Calculated properties

According to DFT-HSE06, PdNi2Si4 (space group R-3m) (remark: doubtful) has a density of electronic states g(E) within roughly 0.4 eV on either side of the Fermi level of 0.207 states/eV per atom. At the DFT-HSE06 level, ScIn4AlN6 (space group P3m1) shows a calculated largest eigenvalue gap in the neighborhood of the Fermi level of 1.565 eV and a calculated HOMO-LUMO gap of 1.565 eV. According to DFT-PBEsol, RuRh2NiAl4 (space group P4mm) (remark: without LO-TO splitting) has a highest optical phonon frequency at Γ of 412 cm⁻¹. According to DFT-r2SCAN, the point defect Mg_Bi in Li2YBiTe4 (space group P2/m) (1 of 4 replaced) has a length of lattice vector a of 7.484 Å, a b lattice parameter of 4.325 Å, a cell length c of 7.594 Å, an average distance from the dopant site to its 6 nearest neighbors of 3.024 Å and a volume change per atom of -1.941 %. At the DFT-HSE06 level, the point defect In_Mg in MgLa2GeO6 (space group R-3) (1 of 4 replaced) (remark: doubtful: it includes the strain energy of another functional's geometry) shows a substitution energy E_sub of 6.41 eV. At the DFT-r2SCAN level, the (100) surface of TaRh2Zn (space group I4/mmm) (10.2 Å film) shows a density of electronic states g(E) within roughly 0.2 eV on either side of the Fermi level of 0.686 states/eV per atom. At the DFT-PBEsol level, the (100) surface of Ti3Ge2 (space group P4/mbm) (6.7 Å film) shows a calculated electronic band gap of 0.00 eV. At the DD-RSH-CAM level, the point defect Ba_Ra in RaSrHfSnO6 (space group F-43m) (1 of 4 replaced) shows a calculated largest eigenvalue gap in the neighborhood of the Fermi level of 6.784 eV and a calculated HOMO-LUMO gap of 6.784 eV. According to r²SCAN+SOC, the point defect Al_Zn in NbPd5Zn (space group P4/mmm) (1 of 4 replaced) has a substitution energy E_sub of -1.19 eV. According to DFT (LDA), the neutral point defect V_S (site 4 of 6) in a sheet of TiSnS3Se (supercell of 36 atoms) (remark: doubtful) has an electron affinity of 5.66 eV. According to DFT-r2SCAN, the point defect N_O (4-fold site) in PtAgBi2O6 (space group R3) (1 of 18 replaced) has a substitution energy E_sub of 3.18 eV. At the DFT-r2SCAN level, the (001) PoSe3 surface (space group Im-3m) (14.7-Å-thick slab) shows a density of electronic states g(E) within roughly 0.2 eV on either side of the Fermi level of 0.563 states/eV per atom.